Calculations on neutral interstitial N (N_i) in tetragonal Sr5Ge2Si (I4/mcm, #140) (32-atom supercell, referenced to the pure elements) with PET-OMat-S (machine-learned potential) yield a ΔEf of -0.90 eV.

With WC, we obtain for a neutral Sn-on-In antisite defect (Sn_In) in hexagonal Au2InSn3 (P-6m2, #187) (36-atom supercell, referenced to the pure elements) (remark: doubtful: it includes the strain energy of another functional's geometry) a ΔEf of -0.14 eV.